First-principles data

hydroxylated bixbyite In₂O₃(111) surface with 3.4 bridging OH groups per nm², surface In atom (bonded to 5 O, and to O of the adsorbate; 1.7 Å below the adsorbate-free surface's top heavy atom; one of 2 alike) beside the adsorbed product of the step O-H* + MoO2Cl2 → O-MoO2Cl* + HCl, coverage 0.56 per nm² / PBEsol ΔSCF on r²SCAN+rVV10 geometries (remark: its lab check passed, but had no case like this; the product may have lower forms) / core-level In 3d5/2 binding-energy shift (relative to the substrate's own line) 0.31 eV
clean surface of InGaZnO₄ in the amorphous phase, In atom (in C4H10In; bonded to 2 C, and to 2 O of the surface) of reacted InEt3 (split into C4H10In (on O) and C2H5 (on In)), coverage 0.86 per nm² / r²SCAN ΔSCF on r²SCAN+rVV10 geometries (remark: its lab check passed, but had no case like this; one small patch, and a learned potential made the glass; other products may be lower) / core-level In 3d5/2 binding-energy shift (relative to the substrate's own line) -0.20 eV / initial-state part of the In 3d5/2 shift (relative to the substrate's own line) -0.15 eV / final-state (screening) part of the In 3d5/2 shift (relative to the substrate's own line) -0.05 eV